First-principles data

Compound	Symmetry	System	Theory	Result	measured
AlGaNb2O8	Cm	-	HSE06	calculated minimum direct energy gap 5.373 eV	-
Pb₂Fe₂OS₂F₂	I4/mmm	-3% biaxial strain in the (001) plane	PBEsol	total magnetic moment per atom 0.72 Bohr magnetons per atom	-
Sn3SSe3Te2	P3m1	-	rev-vdW-DF2	density of electronic states g(E) within roughly 0.2 eV on either side of the Fermi level 0.353 states/eV per atom	-
15R-ZnS	R3m	-0.8% biaxial strain in the (0001) plane	r²SCAN	softest optical mode frequency at q = 0 (negative if unstable) 49.25 cm⁻¹; direction-averaged optical dielectric constant 5.399; static refractive index n(0) averaged over directions 2.324; birefringence n∥ − n⊥ relative to the optic axis 0.031	unstrained ZnS (phase not stated): electronic permittivity = 5.13, refractive index = 2.26 (at 3000 nm); unstrained ZnS (wurtzite, P63mc): size of the birefringence = 0.004 (single crystal, at 1400 nm)